Simulation summary

* monoclinic CoPdNi3 in Cm: PBEsol bulk modulus 222 GPa
* monoclinic HgIn2PbBr4 in C2/m: PBEsol bulk modulus 21 GPa
* orthorhombic HfSn2SiO8 in Immm: MACE-MPA-0+D3(BJ) (machine-learned potential) bulk modulus 202 GPa
* tetragonal CoPd2 in I4/mmm: MEAM (force field) bulk modulus 255 GPa